Q: What does r2SCAN on HSE06 geometries give for a defect pair of a substitutional Sc impurity at the Zr site and a substitutional F impurity at the O site in m-ZrO2 (charge +1, spin 1/2, on the O site with 3 Zr at a mean 2.09 Å, about C1 symmetry, nucleus: O with 3 Zr at 2.04 to 2.22 Å, 2.69 Å from the atom with the most spin)?
A: The quadrupolar coupling constant χ of oxygen-17 is -1.83 MHz and the net spin within the atom's Voronoi cell is 0.086 electrons.

Q: What does HSE give for a defect pair of a substitutional Ti impurity at the Hf site and a substitutional Lu impurity at the Hf site in monoclinic HfO2 in P2_1/c (charge 0, spin 1/2, about C1 symmetry, nucleus: O with 1 Ti at 1.82 Å, 1 Hf at 2.19 Å and 1 Lu at 2.24 Å, 2.58 Å from the atom with the most spin) (remark: the sign means little, as η is near 1)?
A: The quadrupolar coupling constant χ of oxygen-17 is -2.03 MHz and the ηQ is 0.95.